Task: estimate the ωB97X-D3(BJ) result for gaseous GeHCl (name: chlorogermylene).
Answer: Ge Hirshfeld charge 0.30 e, H Hirshfeld charge -0.10 e and Cl Hirshfeld charge -0.20 e

Task: estimate the ωB97X-D3(BJ) result for gaseous GeH3(SiH3) (name: (silyl)germane).
Answer: Ge Hirshfeld charge 0.17 e, Hirshfeld charge q per single-atom H ligand on the central Ge -0.06 e and silyl group charge (Hirshfeld) 0.00 e

Q: What does ωB97X-D3(BJ) give for gaseous Ge(allyl)2 (name: bis(allyl)germanium)?
A: The Ge Hirshfeld charge is 0.16 e, the least positive Hirshfeld charge on one allyl ligand is -0.14 e and the most positive Hirshfeld charge on one allyl ligand is -0.02 e.

Task: estimate the ωB97X-D3(BJ) result for gaseous GeHEt2 (name: diethylhydridogermanium).
Answer: Ge Hirshfeld charge 0.23 e, Hirshfeld (stockholder) charge of the terminal H directly attached to the central Ge -0.08 e, net Hirshfeld charge on each C2H5 ligand -0.07 e, net Hirshfeld spin population at the Ge site 0.76, Hirshfeld spin density on the terminal H of the central Ge atom 0.05 and Hirshfeld spin population on each ethyl ligand 0.1

Q: What does ωB97X-D3(BJ) give for gaseous GeCl3(NHMe) (name: trichloro(methylamino)germane)?
A: The Ge Hirshfeld charge is 0.46 e, the algebraically smallest Hirshfeld charge of an individual chlorine atom is -0.14 e, the maximum Cl partial atomic charge (Hirshfeld) is -0.12 e and the Hirshfeld charge on the methylamido ligand is -0.06 e.

Task: estimate the ωB97X-D3(BJ) result for gaseous GeCl⁺ (singlet, cation of: chlorogermylidyne radical).
Answer: Ge Hirshfeld charge 0.91 e and Cl Hirshfeld charge 0.09 e

Q: What does ωB97X-D3(BJ) give for gaseous GeF4(NCMe) (name: (acetonitrile)tetrafluorogermanium)?
A: The Ge Hirshfeld charge is 0.68 e, the algebraically smallest Hirshfeld charge of an individual fluorine atom is -0.24 e, the maximum F partial atomic charge (Hirshfeld) is -0.22 e and the Hirshfeld charge on the acetonitrile ligand is 0.23 e.

Task: estimate the ωB97X-D3(BJ) result for gaseous GeH2Br (name: bromogermyl radical).
Answer: Ge Hirshfeld charge 0.23 e, partial charge per H atom (Hirshfeld) -0.04 e, Br Hirshfeld charge -0.15 e, net Hirshfeld spin population at the Ge site 0.74, Hirshfeld spin population on each H atom 0.07 and net Hirshfeld spin population at the Br site 0.12

Task: estimate the ωB97X-D3(BJ) result for gaseous GeMe3(iPr)⁺ (doublet, cation of: isopropyltrimethylgermane).
Answer: Ge Hirshfeld charge 0.52 e, Hirshfeld charge on each CH3 ligand 0.03 e, Hirshfeld (stockholder) charge of the propan-2-yl group 0.40 e, net Hirshfeld spin population at the Ge site 0.19, sum of Hirshfeld atomic spin populations within each CH3 ligand 0.04 and Hirshfeld spin population on the isopropyl ligand 0.71

Task: estimate the ωB97X-D3(BJ) result for gaseous GeH2(NMe2) (name: (dimethylamido)dihydridogermanium).
Answer: Ge Hirshfeld charge 0.21 e, Hirshfeld charge q per single-atom H ligand on the central Ge -0.06 e, Hirshfeld charge on the NMe2 ligand -0.08 e, net Hirshfeld spin population at the Ge site 0.64, integrated spin density per monoatomic H ligand of the central Ge (Hirshfeld partitioning) 0.07 and Hirshfeld spin population of the NMe2 group 0.23

Q: What does ωB97X-D3(BJ) give for gaseous GeF4(NHMe2)⁻ (doublet, in loosely held pieces, anion of: (dimethylamine)tetrafluorogermanium)?
A: The Ge Hirshfeld charge is 0.36 e, the algebraically smallest Hirshfeld charge of an individual fluorine atom is -0.34 e, the maximum F partial atomic charge (Hirshfeld) is -0.29 e, the net Hirshfeld spin population at the Ge site is 0.62, the lowest Hirshfeld atomic spin density among the F atoms is 0.04 and the max. Hirshfeld spin on any one F atom is 0.15.

Task: estimate the ωB97X-D3(BJ) result for gaseous GeH2(OMe)2⁺ (doublet, cation of: dimethoxygermane).
Answer: Ge Hirshfeld charge 0.62 e, Hirshfeld charge q per single-atom H ligand on the central Ge 0.02 e, minimum Hirshfeld fragment charge q(OMe) of one methoxo ligand -0.05 e, maximum Hirshfeld group charge q(OMe) of an individual methoxo ligand 0.40 e, net Hirshfeld spin population at the Ge site 0.02 and integrated spin density per monoatomic H ligand of the central Ge (Hirshfeld partitioning) 0.02